{"compound": "BaNiGe2", "space_group": "Cmcm", "system": "on the lattice of CaNiGe2", "method": "DFT (PBEsol)", "elastic Debye temperature θD [K]": 339.4}
{"compound": "Ca5B3O9F", "space_group": "Cm", "system": "+6.75% shear strain between [100] and [010]", "method": "DFT (r2SCAN)", "calculated smallest direct gap [eV]": 4.945}